Computed values

With r²SCAN, we obtain for an O atom (bonded to 2 In, 1 Ga and 1 Zn; to 2 In and 1 Ga without the defect; 3.23 Å from the defect) at interstitial H (charge -1; as a hydroxyl; nearest metals Ga at 2.4 Å, In at 2.6 Å, Zn at 2.7 Å, In at 2.7 Å and In at 2.9 Å) in amorphous InGaZnO_x (In/Ga/Zn molar ratio 3/1/2) (remark: not checked against measurements; a learned potential made the glass; metals trap two of the electrons, and in HSE06 such forms are almost never as stable as charge +1; includes a lasting rearrangement of the glass; without the cell's charged background, about 0.2 eV higher per unit of positive charge; with the core hole its sign may differ) an initial-state O 1s binding-energy shift (relative to its element's mean in the defect-free film) of 0.11 eV and an initial-state O 1s binding-energy shift (relative to the same atom without the defect) of 0.17 eV. With r²SCAN, we obtain for an O atom (bonded to 1 Ga and 2 Zn; 3.45 Å from the defect) at an O vacancy holding two H (charge +2; as one H on metal and a hydroxyl; the missing O was bonded to 1 In, 1 Ga and 1 Zn; nearest metals In at 2.0 Å, Ga at 2.0 Å, Zn at 2.5 Å, Zn at 2.9 Å and Ga at 2.9 Å) in a-InGaZnO₄ cooled at a rate of 3 × 10¹² K/s (remark: not checked against measurements; a learned potential made the glass; without the cell's charged background, about 0.2 eV higher per unit of positive charge; with the core hole its sign may differ) an initial-state O 1s binding-energy shift (relative to its element's mean in the defect-free film) of -0.10 eV and an initial-state O 1s binding-energy shift (relative to the same atom without the defect) of -0.10 eV.